{"formula": "Ge(111) surface with Cl termination", "case": "reaction BH3(g) + Cl* → BH2* + HCl(g) (exchange with a surface group; the two bonds swap partners) at a surface Ge atom, 1.25 nm² cell", "xc": "r2SCAN+rVV10", "bond distance of the new B-Ge bond in the product state [Å]": 2.11}